DFT results

With r2SCAN+rVV10, we obtain for an isolated Ru atom adsorbed at the B-type ledge of Ag(111) (triangular microfacet geometry) (remark: this method missed its lab check on metal adatoms; the adatom is metastable, as it's lower once it enters or rearranges the surface) an atomic adsorption energy at the ascending step edge, relative to the free atom (negative if bound) of -3.587 eV.
With PBEsol on r2SCAN geometries, we obtain for interstitial Rh in amorphous Si₄O₅N₂ (mean over cells' lowest sites) (remark: not checked against measurements; a learned potential made the glass) an ε(0/-1) − Ev of 2.01 eV.